| crystal | symmetry | functional | mass per unit volume [g/cc] | energy relative to the most stable decomposition products [meV atom⁻¹] | crystal binding energy relative to isolated atoms [eV atom⁻¹] |
|---|---|---|---|---|---|
| Mg4AsCl5 | C2/m | r2SCAN+rVV10 | 2.68 | 70 | 3.49 |